Compound, Symmetry, Case, Method, Remark, Result
half-Heusler ScPdSb, -, -, PBEsol, -, bulk modulus 111 GPa
cobalt monoboride (CoB), No. 62, "(100) surface plane, 12.9 Å film", BLYP, doubtful: it includes the strain energy of another functional's geometry, surface energy 2.09 J/m²